Simulation summary

When the (10-10) surface of PtAu [R-3m] (6.5 Å film) is calculated with DFT-PBEsol, the surface formation energy is 1.57 J m-2. We ran MS2 on the (1 1 0) gallium(III) phosphide surface (9.7 Å thick film) (remark: doubtful: it includes the strain energy of another functional's geometry) and found that its surface formation energy is 0.89 J m-2. Experimentally, the (110) surface of GaP (F-43m) has a surface energy of 1.9 J/m² (zinc-blende, (110) face). When the (0 1 0) CoNiGeSi surface [Pmc2_1, orthorhombic] (5.7 Å thick film) is calculated with DFT-PBE (remark: doubtful: it includes the strain energy of another functional's geometry), the surface formation energy is 2.18 J m-2. When the (1 0 0) monoclinic InGaO3 surface [C2/m, monoclinic] (6.3 Å thick film) is calculated with DFT-PBE (remark: doubtful: it includes the strain energy of another functional's geometry), the surface formation energy is 0.33 J m-2. When the (11-20) wurtzite indium(III) phosphide surface [P6_3mc, hexagonal] (4.2 Å thick film) is calculated with DFT-PBE, the surface formation energy is 0.44 J m-2. Experiment gives InP (F-43m) a surface energy of 0.86 J/m² ((110) face, fracture surface energy). When the (1 1 0) half-Heusler yttrium platinum bismuth surface (11.9 Å thick film) is calculated with DFT-PBEsol (remark: doubtful: it includes the strain energy of another functional's geometry), the surface formation energy is 1.17 J m-2. When the (0001) surface of Pt2Rh [P-3m1] (13.6 Å film) is calculated with DFT-PBEsol (remark: doubtful: it includes the strain energy of another functional's geometry), the surface formation energy is 1.78 J m-2. We ran optB88-vdW on the (11-20) surface of BaHfN2 [R3m] (7.3 Å film) and found that its surface formation energy is 1.01 J m-2. We ran DFT-PBEsol on the (1 0 0) AuCuAl2 surface [P2_1/m, monoclinic] (18.6 Å thick film) and found that its surface formation energy is 1.33 J m-2. We ran DFT-PBE on the (11-20) indium(III) nitride surface (9.0 Å thick film) and found that its surface formation energy is 1.26 J m-2. We ran DFT-PBEsol on the (1 0 0) α-PbO2-type germanium oxide surface (8.7 Å thick film) and found that its surface formation energy is 1.67 J m-2. We ran DFT-PBE on the (0 0 1) TaNb2 surface [Fmmm, orthorhombic] (21.1 Å thick film) and found that its surface formation energy is 2.04 J m-2.